Simulation summary

Q: What does PBE0 give for As2 Cu3 La3 Mg3 P4 (Cm) (remark: doubtful: it includes the strain energy of another functional's geometry)?
A: The energy of mixing from MgLaCuP2 and MgLaCuAs2 in the P3m1 structure is 2.262 meV/atom.